Calculated properties

We ran PBE0-D3(BJ)//ωB97X-D3(BJ) on the product complex of the gas-phase protolysis Hf(N(CH3)2)3Cp + HCOOH → Hf(N(CH3)2)2(HCOO)Cp + HN(CH3)2 (singlet spin state) (remark: not checked against measurements) and found that its relative enthalpy ΔH at 298 K (isolated reactants taken as zero) is -137.1 kJ/mol.
When the reactant complex of the gas-phase silylation Cu(acac)2 + SiH2Cl2 → Cu(SiHCl2)(acac) + Hacac (doublet; Hacac: acetylacetone (enol), acac: acetylacetonate) is calculated with PW6B95-D3(BJ)//ωB97X-D3(BJ) (remark: not checked against measurements), the relative enthalpy ΔH at 298 K (isolated reactants taken as zero) is -25.4 kJ/mol.
When the product complex of the gas-phase protolysis Cu(dmap)2 + HCOOH → Cu(HCOO)(dmap) + Hdmap (doublet; Hdmap: 1-dimethylamino-2-propanol, dmap: 1-dimethylamino-2-propoxide) is calculated with PW6B95-D3(BJ)//ωB97X-D3(BJ) (remark: not checked against measurements), the relative enthalpy ΔH at 298 K (isolated reactants taken as zero) is -105.8 kJ/mol.
When the product complex of the vapor-phase ligand redistribution NiCl$_{2}$ + Al(C$_{2}$H$_{5}$)$_{3}$ → Ni(C$_{2}$H$_{5}$)Cl + Al(C$_{2}$H$_{5}$)$_{2}$Cl (2S+1 = 3) is calculated with PBE0-D3(BJ)//ωB97X-D3(BJ) (remark: not checked against measurements), the relative enthalpy ΔH at 298 K (isolated reactants taken as zero) is -176.4 kJ/mol.
We ran ωB97M-V//ωB97X-D3(BJ) on the reactant complex of the gas-phase ligand exchange Al(CH3)2Cl + Si(CH3)3(N(CH3)2) → Al(N(CH3)2)(CH3)Cl + Si(CH3)4 (singlet spin state) (remark: not checked against measurements) and found that its relative enthalpy ΔH at 298 K (isolated reactants taken as zero) is -121.4 kJ/mol.
We ran PBE0-D3(BJ)//ωB97X-D3(BJ) on the reactant complex of the gas-phase ligand exchange Ti(N(CH3)2)4 + Al(CH3)2Cl → Ti(N(CH3)2)3Cl + Al(N(CH3)2)(CH3)2 (singlet spin state) (remark: not checked against measurements) and found that its relative enthalpy ΔH at 298 K (isolated reactants taken as zero) is -125.4 kJ/mol.
When the product complex of the vapor-phase ligand redistribution NbH$_{2}$F$_{3}$ + SiH$_{4}$ → NbH$_{3}$F$_{2}$ + SiH$_{3}$F (singlet spin state) is calculated with PW6B95-D3(BJ)//ωB97X-D3(BJ) (remark: not checked against measurements), the relative enthalpy ΔH at 298 K (isolated reactants taken as zero) is -26.0 kJ/mol.
We ran r²SCAN-D4//ωB97X-D3(BJ) on the product complex of the gas-phase protolysis Sc(Me-amd)Cp2 + CH3OH → Sc(CH3O)Cp2 + HMe-amd (singlet; HMe-amd: N,N'-dimethylacetamidine, Me-amd: N,N'-dimethylacetamidinate) (remark: not checked against measurements) and found that its relative enthalpy ΔH at 298 K (isolated reactants taken as zero) is -89.3 kJ/mol.
We ran PW6B95-D3(BJ)//ωB97X-D3(BJ) on the entrance-channel complex of the gas-phase InCl2F + HF → InClF2 + HCl protolysis (singlet) (remark: not checked against measurements) and found that its relative enthalpy ΔH at 298 K (isolated reactants taken as zero) is -37.5 kJ/mol.
We ran ωB97M-V//ωB97X-D3(BJ) on the encounter complex of RuCl2(CO)2 and HI en route to the oxidative-addition product RuHCl2I(CO)2 in the gas phase (singlet) (remark: not checked against measurements) and found that its relative enthalpy ΔH at 298 K (isolated reactants taken as zero) is -69.5 kJ/mol.
We ran PBE0-D3(BJ)//ωB97X-D3(BJ) on the encounter complex of Pt(CH$_{3}$)$_{2}$(CO) and HBr en route to the oxidative-addition product PtH(CH$_{3}$)$_{2}$Br(CO) in the gas phase (singlet spin state) (remark: not checked against measurements) and found that its relative enthalpy ΔH at 298 K (isolated reactants taken as zero) is -48.5 kJ/mol.
When the entrance-channel complex of the gas-phase WO(CH$_{3}$O)Cl$_{3}$ + CH$_{3}$OH → WO(CH$_{3}$O)$_{2}$Cl$_{2}$ + HCl protolysis (singlet spin state) is calculated with PW6B95-D3(BJ)//ωB97X-D3(BJ) (remark: not checked against measurements), the relative enthalpy ΔH at 298 K (isolated reactants taken as zero) is -68.2 kJ/mol.